Simulation summary

tetragonal Cs3PdH7 (P4/mbm, tetragonal) / r²SCAN / conduction-band effective mass 0.73 m_e
tetragonal Mn6FePt (P4/mmm, tetragonal) / r²SCAN / interband ε2 at 3 eV 22 / interband ε2 at 5 eV 7.3